First-principles data

- C solute atom in the [001]-tilt Σ5 (310) symmetric grain boundary of bcc Mo, one impurity atom per 0.78 nm²: PBEsol (remark: only its sign in r2SCAN was checked against measurements) Rice-Wang change in the work of separation per solute atom (negative if embrittling) (solute at its most stable site on either fracture surface) -0.11 eV